DFT results

crystal	system	theory	remark	shortest Re-Re distance in the cluster [Å]	shortest adsorbate–O(surface) distance [Å]	total Bader charge of the cluster [e]	sum of the Hirshfeld spin moments of the cluster atoms [Bohr magnetons]	cluster/support interaction energy with the isolated cluster kept at its adsorbed geometry (positive for attraction) [eV]
Re_2 cluster on W(110) with a 1/2 ML (2×1) O overlayer in threefold hollows	lowest energy found, reactions with the surface allowed	r²SCAN+rVV10	it reacts with the surface, and a lower structure may well be missing	2.85	1.80	0.83	0.0	10.65
Re_4 cluster supported on bare rutile TiO₂(110)	most stable horizontal arrangement	r²SCAN+rVV10	depends on the slab's thickness	2.27	1.96	1.73	0.8	8.44